First-principles data

- Sn2ClF3 (space group P213): r²SCAN, static, by perturbation theory static powder d_eff 1.72 pm/V, maximum static SHG coefficient for parallel polarizations 2.36 pm/V